- C1 Mo2 N3 Nb2 (space group Pmm2, No. 25): SCAN (remark: doubtful: it includes the strain energy of another functional's geometry) energy of formation -0.87 eV per atom
- Pt2 Ru4 Ta1 W1 (space group C2/m, No. 12): r²SCAN+SOC theoretical band gap 0.00 eV
- Ga3 In3 N8 Y2 (space group P3m1, No. 156): DFT-r2SCAN energy of formation -0.59 eV per atom
- Mg1 S2 Zn1 (space group R3m, No. 160): TM volume 20.8 Å³ per atom